{"formula": "YZr2N3 (001) surface", "sg": "I4/mmm, tetragonal", "case": "7.0 Å film", "xc": "DFT-HSE06", "remark": "doubtful: it includes the strain energy of another functional's geometry", "γ_surf [J/m²]": 1.75}
{"formula": "TiTe4", "sg": "P4/mcc", "case": "(110) surface, 18.2 Å film", "xc": "DFT-PBEsol", "γ_surf [J/m²]": 0.27}